Computed values

formula; space group; system; functional; remark; result
GaPd4La2Sb3; P-4m2, no. 115; -; r2SCAN; -; "rigidity modulus 27.2 GPa; Young's modulus of elasticity 74.9 GPa; A_U 0.31"
perovskite ScYO3; -; neutral missing Sc atom, Sc-rich; r2SCAN; ends as Y on Sc's site beside a vacancy of Y; E_f 13.20 eV